PBEsol at r2SCAN's lattice gives C on Si's site next to interstitial Cu in α-quartz SiO2 (space group P3221) (charge +1, C2 symmetry) (remark: the structure may be metastable in r2SCAN) a mean distance from C to 2 O neighbours (for the defect's C) of 1.359 Å.